We ran r²SCAN+rVV10 on GaRhTa (P6_3/mmc, no. 194) and found that its shear modulus is 59 GPa and its tensile modulus is 163 GPa.
When CuRhNd(210) surface (Pnma, no. 62) is calculated with r2SCAN meta-GGA, the specific surface energy is 1.14 J/m².
When Mo2TaO6 (P4_2/mnm, no. 136) is calculated with r²SCAN+rVV10, the shear modulus is 91 GPa and the tensile modulus is 242 GPa.
When V3Ru2NaO12 (P-1, no. 2) is calculated with r²SCAN+U, the largest site-resolved magnetic moment is 1.02 μ_B, the magnetisation μ_0M is 0.00 T and the energy change from FM to the most stable non-FM ordering is -14 meV per magnetic atom.
We ran TASK on N2S3O (Cc, no. 9) and found that its calculated difference between the minimum direct gap and the fundamental gap with the TASK functional is 0.10 eV.
When GaGd3S6 (Cmc2_1, no. 36) is calculated with r2SCAN meta-GGA, the bulk modulus B_0 is 67 GPa.
When IrAgK2Br6 (P-3m1, no. 164) is calculated with r²SCAN+rVV10, the volumetric mass density is 4.63 g/cm3, the energy relative to competing phases is 37 meV per atom and the cohesion energy is 3.15 eV atom⁻¹.
When Pd8Se (I4/mmm) is calculated with r²SCAN+rVV10, the volumetric mass density is 11.49 g/cm3, the energy relative to competing phases is 69 meV per atom, the cohesion energy is 4.28 eV atom⁻¹ and the density of states at the Fermi level is 1.29 per eV per atom.